Within HSE12s, a neutral H_i center in MnZnFe4O8 (space group F-43m) (28-site supercell) is found to have a net spin moment of the cell of 21 μB and a largest spin moment on one atom of 4.134 μB.

Within r²SCAN, a neutral V_Cl center (site 1 of 2) in Rb2PdCl3I (space group Amm2) (28-site supercell) is found to have a net spin moment of the cell of 1 μB and a largest spin moment on one atom of 0.581 μB.

A Zn substitutional on B in lithium tetrahydridoborate (space group Ama2) (site fraction 1/8) was studied in GGA-PBEsol, where its net spin moment of the cell equals 1 μB and its largest spin moment on one atom equals 0.152 μB.

A neutral V_Mg center (site 1 of 2) in Mg2CdZn4O7 (space group Cm) (28-site supercell) was studied in GGA-PBEsol, where its net spin moment of the cell equals 1.919 μB and its largest spin moment on one atom equals 0.349 μB.

A Re_Pt center in tetragonal PtS (sublattice concentration 1/16) was studied in r²SCAN (remark: doubtful: the cell's symmetry or starting geometry may have kept it from a lower structure), where its net spin moment of the cell equals 3 μB and its largest spin moment on one atom equals 1.797 μB.

Within r2SCAN+rVV10, a neutral Fe_i center in RaFeTeO6 (space group P312) (27-site supercell) (remark: doubtful: the moment doesn't fit the electron count, so bands are partly filled on this k-mesh) is found to have a net spin moment of the cell of 18.71 μB and a largest spin moment on one atom of 3.870 μB.

Within DFT-LDA, a Ru_In center in InSiTe3 (space group P-31m) (sublattice concentration 1/6) (remark: doubtful) is found to have a net spin moment of the cell of 0.371 μB and a largest spin moment on one atom of 0.119 μB.

Within GGA-PBEsol, an Ag_In center in InNbO4 (space group P2/c) (Ag doping level: 25%) (remark: doubtful: the cells may be in different spin or electronic states, so their differences needn't come from the stated change) is found to have a net spin moment of the cell of 1.982 μB.

An As_Se center (site 1 of 5) in a sheet of ordered GaTe0.375Se0.625 (As doping level: 10%) was studied in r²SCAN, where its net spin moment of the cell equals 1 μB and its largest spin moment on one atom equals 0.251 μB.

A Rh_Ca center in orthorhombic CaF2 (sublattice concentration 1/8) was studied in GGA-PBEsol, where its net spin moment of the cell equals 3 μB and its largest spin moment on one atom equals 2.255 μB.

Within DD-r2SCANH, a Cu_Mg center in KMg4Sb3 (space group P4/mmm) (sublattice concentration 1/16) (remark: doubtful) is found to have a net spin moment of the cell of 1 μB.

An Ag_Mg center in MgTe (space group F-43m) (sublattice concentration 1/27) was studied in r²SCAN, where its net spin moment of the cell equals 1 μB and its largest spin moment on one atom equals 0.119 μB.

A Ta_Mg center (site 1 of 2) in Mg2SiO4 (space group P-3m1) (sublattice concentration 1/8) was studied in DFT-LDA (remark: doubtful: the moment doesn't fit the electron count, so bands are partly filled on this k-mesh), where its net spin moment of the cell equals 2.779 μB and its largest spin moment on one atom equals 1.828 μB.

Within GGA-PBEsol, a K_Sr center in SrCa2WN4 (space group Pmn21) (sublattice concentration 1/4) is found to have a net spin moment of the cell of 0.992 μB and a largest spin moment on one atom of 0.110 μB.

Within r2SCAN+D3(BJ)-ATM, a neutral V_P center (site 4 of 7) in InGaAl5P7 (space group R3m) (42-site supercell) (remark: doubtful) is found to have a net spin moment of the cell of 1 μB.

A neutral Mg vacancy (site 2 of 3) in Mg5Zn3O8 (space group P2/m) (32-atom cell) was studied in r2SCAN+D4, where its net spin moment of the cell equals 2 μB and its largest spin moment on one atom equals 0.243 μB.